First-principles data

| Compound | System | Functional | Shortest bond from adsorbate C to surface Ir [Å] | Longest Ir-C bond length within the adsorbate [Å] | Longest C-C bond length within the adsorbate [Å] |
|---|---|---|---|---|---|
| Ir(MeCp)(cod) adsorbed on Ir(100) | cod: 1,5-cyclooctadiene | rev-vdW-DF2 | 2.16 | 2.46 | 1.54 |